DFT results

Compound & Symmetry & Method & Remark & E_f [eV atom⁻¹] \\
\hline
ordered KIn0.5Ga0.5S2 & I-4 & optB88-vdW & doubtful: it includes the strain energy of another functional's geometry & -1.13 \\
ordered Rb0.5Na0.5AgTe & P-3m1 & PBEsol & - & -0.56 \\
La-Pt-Pd compound La2PtPd & Fm-3m & PET-OMAD-S (machine-learned potential) & - & -0.99 \\
Ni-Au-Ag compound NiAu2Ag & Cm & MACE-MPA-0 (machine-learned potential) & - & 0.11 \\
Cd-Al compound CdAl2 & Fm-3m & LAK & doubtful: it includes the strain energy of another functional's geometry & 0.40 \\
kesterite Cu2CdGeS4 & I-4 & MS0 & - & -0.39 \\
C4 Mo2 Si1 Zr1 & P3m1 & PET-OMat-S (machine-learned potential) & - & 0.09 \\
B1 Li1 Mg1 O3 & P-1 & optPBE-vdW & doubtful: it includes the strain energy of another functional's geometry & -2.73 \\
calcium bismuth oxide (CaBi2O6) & P-31m & HSE06 & - & -1.29 \\
ordered MgSe0.5Te0.5 & R-3m & PET-MAD-S 1.6+D3(BJ) (machine-learned potential) & - & -1.23 \\
ordered Ta2.5Nb1.5Pt & Amm2 & r²SCAN+D3(BJ) & - & -0.24 \\
Y-Zn-In-Al compound Y3ZnIn2Al3 & P-62m & SevenNet-l3i5 (machine-learned potential) & - & -0.47 \\
Ca-Pt-Ni-Ga compound CaPtNiGa2 & I-4m2 & PBEsol & - & -0.63 \\
ordered Sc0.25Ga0.25Al0.5N & R3m & PET-OMAD-S+D3(BJ) (machine-learned potential) & - & -1.33 \\
C3 Pt1 Si3 Sn1 & Pm & rSCAN & doubtful: it includes the strain energy of another functional's geometry & 0.13 \\
yttrium aluminum fluoride (YAlF6) & Fm-3m & r²SCAN+rVV10 & - & -4.16 \\
La-Cd compound LaCd5 & P6/mmm & HSE06 & - & -0.28 \\
Pt-Au-Al compound PtAu3Al8 & Pm-3m & PBEsol & - & -0.56 \\
titanium tungsten chromium carbide (TiWCrC3) & P3m1 & r2SCAN & - & -0.34 \\
Zr-Au-Sn compound ZrAuSn2 & P4/mmm & TM & - & -0.47 \\
Ag1 As1 Cl6 Cs1 & C2 & optB88-vdW & - & -1.06 \\
ordered Sr0.75Ca0.25RhSn & I4mm & SevenNet-l3i5 (machine-learned potential) & - & -0.68 \\
Ag2 Ca1 S1 Si1 Te3 & Cm & r²SCAN+D3(BJ)-ATM & - & -0.61 \\
tantalum ruthenium silicide (TaRu2Si) & P4/mmm & r2SCAN & - & -0.55 \\